Compound	Symmetry	Case	Theory	Result
monoclinic Y2Mo4O15	P21/c	T = 300 K	DFT-r2SCAN	lattice thermal conductivity within one 100 nm grain (a) 1.2 W/(m K); lattice thermal conductivity within one 100 nm grain (b) 1.4 W/(m K); lattice thermal conductivity within one 100 nm grain (c) 1.1 W/(m K)
euclase (BeAlSiO4(OH))	-	T = 300 K	DFT-r2SCAN	lattice thermal conductivity within one 100 nm grain (a) 14 W/(m K); lattice thermal conductivity within one 100 nm grain (b) 8.4 W/(m K); lattice thermal conductivity within one 100 nm grain (c) 14 W/(m K)
Ba2CdB6O12	R-3	at 300 K	DFT-r2SCAN	lattice thermal conductivity within one 100 nm grain (c) 1.5 W/(m K)
orthorhombic LiH2PO3 (lithium dihydrogen phosphite)	Pna21	T = 300 K	DFT-r2SCAN	lattice thermal conductivity within one 100 nm grain (a) 2.2 W/(m K); lattice thermal conductivity within one 100 nm grain (b) 2.4 W/(m K); lattice thermal conductivity within one 100 nm grain (c) 3.2 W/(m K)
monoclinic Cu2CoF6	Cc	T = 300 K	r2SCAN+U	lattice thermal conductivity within one 100 nm grain (a) 1.4 W/(m K); lattice thermal conductivity within one 100 nm grain (b) 1.3 W/(m K); lattice thermal conductivity within one 100 nm grain (c) 0.94 W/(m K)
zabuyelite (Li2CO3)	C2/c	at 300 K	DFT-r2SCAN	lattice thermal conductivity within one 100 nm grain (a) 8.8 W/(m K); lattice thermal conductivity within one 100 nm grain (b) 7.8 W/(m K); lattice thermal conductivity within one 100 nm grain (c) 5.5 W/(m K)
α-quartz beryllium fluoride	-	T = 300 K	DFT-r2SCAN	lattice thermal conductivity within one 100 nm grain (a) 2.6 W/(m K); lattice thermal conductivity within one 100 nm grain (b) 2.6 W/(m K); lattice thermal conductivity within one 100 nm grain (c) 4.6 W/(m K)
monoclinic Cu2(OH)3Cl (tribasic copper chloride)	P21/m	T = 300 K	r2SCAN+rVV10	lattice thermal conductivity within one 100 nm grain (a) 3.3 W/(m K); lattice thermal conductivity within one 100 nm grain (b) 6.5 W/(m K); lattice thermal conductivity within one 100 nm grain (c) 1.4 W/(m K)
orthorhombic CaH4C4O6 (calcium tartrate)	C2221	T = 300 K	DFT-r2SCAN	lattice thermal conductivity within one 100 nm grain (a) 2.1 W/(m K); lattice thermal conductivity within one 100 nm grain (b) 1.9 W/(m K)
triclinic CuSeO4 (copper(II) selenate)	P-1	T = 300 K	DFT-r2SCAN	lattice thermal conductivity within one 100 nm grain (a) 3.4 W/(m K); lattice thermal conductivity within one 100 nm grain (b) 3.9 W/(m K); lattice thermal conductivity within one 100 nm grain (c) 1.9 W/(m K)
KZnB3O6	P-1	at 300 K	DFT-r2SCAN	lattice thermal conductivity within one 100 nm grain (a) 2.2 W/(m K); lattice thermal conductivity within one 100 nm grain (b) 2.3 W/(m K); lattice thermal conductivity within one 100 nm grain (c) 2.5 W/(m K)
monoclinic MgCoP4O12	C2/c	T = 300 K	r2SCAN+U	lattice thermal conductivity within one 100 nm grain (a) 2.1 W/(m K); lattice thermal conductivity within one 100 nm grain (b) 2.4 W/(m K); lattice thermal conductivity within one 100 nm grain (c) 2.0 W/(m K)
monoclinic Ni3Se4O10Cl2	C2/m	T = 300 K	r2SCAN+U	lattice thermal conductivity within one 100 nm grain (a) 1.1 W/(m K)
GeSi2O6	C2/c	at 600 K	DFT-r2SCAN	lattice thermal conductivity within one 100 nm grain (a) 3.5 W/(m K); lattice thermal conductivity within one 100 nm grain (b) 2.1 W/(m K); lattice thermal conductivity within one 100 nm grain (c) 3.5 W/(m K)
KZn2(BO3)Cl2	R32	at 300 K	DFT-r2SCAN	lattice thermal conductivity within one 100 nm grain (a) 1.5 W/(m K); lattice thermal conductivity within one 100 nm grain (b) 1.5 W/(m K); lattice thermal conductivity within one 100 nm grain (c) 0.74 W/(m K)
tetragonal GeVO4	I-4	T = 600 K	r2SCAN+U	lattice thermal conductivity within one 100 nm grain (a) 2.3 W/(m K); lattice thermal conductivity within one 100 nm grain (b) 2.3 W/(m K); lattice thermal conductivity within one 100 nm grain (c) 1.7 W/(m K)
rhombohedral NaHF2 (sodium hydrogen fluoride)	R-3m	T = 300 K	DFT-r2SCAN	lattice thermal conductivity within one 100 nm grain (a) 6.2 W/(m K); lattice thermal conductivity within one 100 nm grain (b) 6.2 W/(m K); lattice thermal conductivity within one 100 nm grain (c) 4.5 W/(m K)
monoclinic NbP4O12	C2/c	T = 600 K	DFT-r2SCAN	lattice thermal conductivity within one 100 nm grain (a) 1.8 W/(m K); lattice thermal conductivity within one 100 nm grain (b) 1.3 W/(m K); lattice thermal conductivity within one 100 nm grain (c) 1.2 W/(m K)
orthorhombic Ba2BN2F	Pnma	T = 300 K	DFT-r2SCAN	lattice thermal conductivity within one 100 nm grain (a) 1.3 W/(m K); lattice thermal conductivity within one 100 nm grain (b) 2.3 W/(m K); lattice thermal conductivity within one 100 nm grain (c) 1.2 W/(m K)
Li2B2O4(OH)4	P21/c	at 300 K	r2SCAN+rVV10	lattice thermal conductivity within one 100 nm grain (a) 2.2 W/(m K)
orthorhombic Na3Y(CO3)3	Ama2	T = 300 K	DFT-r2SCAN	lattice thermal conductivity within one 100 nm grain (a) 1.3 W/(m K); lattice thermal conductivity within one 100 nm grain (b) 1.2 W/(m K); lattice thermal conductivity within one 100 nm grain (c) 1.1 W/(m K)
KAlP4O12	C2/m	at 600 K	DFT-r2SCAN	lattice thermal conductivity within one 100 nm grain (a) 1.7 W/(m K); lattice thermal conductivity within one 100 nm grain (c) 1.6 W/(m K)
rhombohedral K3B6O10Cl (KBOC)	R3m	T = 300 K	DFT-r2SCAN	lattice thermal conductivity within one 100 nm grain (a) 1.7 W/(m K); lattice thermal conductivity within one 100 nm grain (b) 1.7 W/(m K); lattice thermal conductivity within one 100 nm grain (c) 1.6 W/(m K)
monoclinic NaFeMo2O8 (sodium iron double molybdate)	C2/c	T = 300 K	r2SCAN+U	lattice thermal conductivity within one 100 nm grain (a) 1.9 W/(m K); lattice thermal conductivity within one 100 nm grain (b) 1.3 W/(m K)
Sr5O(PO4)3	P63/m	at 300 K	DFT-r2SCAN	lattice thermal conductivity within one 100 nm grain (a) 1.0 W/(m K); lattice thermal conductivity within one 100 nm grain (b) 1.0 W/(m K); lattice thermal conductivity within one 100 nm grain (c) 1.2 W/(m K)
CuRhF6	R-3	at 300 K	DFT-r2SCAN	lattice thermal conductivity within one 100 nm grain (a) 6.7 W/(m K); lattice thermal conductivity within one 100 nm grain (b) 6.7 W/(m K); lattice thermal conductivity within one 100 nm grain (c) 9.8 W/(m K)
CaYMo2O8	I-4	at 600 K	r2SCAN+U	lattice thermal conductivity within one 100 nm grain (a) 1.9 W/(m K); lattice thermal conductivity within one 100 nm grain (b) 1.9 W/(m K); lattice thermal conductivity within one 100 nm grain (c) 1.4 W/(m K)
monoclinic ThB2O5	C2/c	T = 300 K	DFT-r2SCAN	lattice thermal conductivity within one 100 nm grain (a) 2.8 W/(m K); lattice thermal conductivity within one 100 nm grain (b) 2.1 W/(m K); lattice thermal conductivity within one 100 nm grain (c) 1.9 W/(m K)
monoclinic Dy(OH)2Cl	P21/m	T = 300 K	r2SCAN+rVV10	lattice thermal conductivity within one 100 nm grain (c) 2.0 W/(m K)
monoclinic CeH2CP2O6	C2/m	T = 600 K	r2SCAN+U	lattice thermal conductivity within one 100 nm grain (a) 1.7 W/(m K)
monoclinic CuP2O6 (copper(II) metaphosphate)	C2/c	T = 300 K	DFT-r2SCAN	lattice thermal conductivity within one 100 nm grain (a) 0.94 W/(m K); lattice thermal conductivity within one 100 nm grain (b) 1.8 W/(m K); lattice thermal conductivity within one 100 nm grain (c) 1.9 W/(m K)
tetragonal AlAsO4 (aluminium arsenate)	I-4	T = 600 K	DFT-r2SCAN	lattice thermal conductivity within one 100 nm grain (a) 6.4 W/(m K); lattice thermal conductivity within one 100 nm grain (b) 6.4 W/(m K); lattice thermal conductivity within one 100 nm grain (c) 3.8 W/(m K)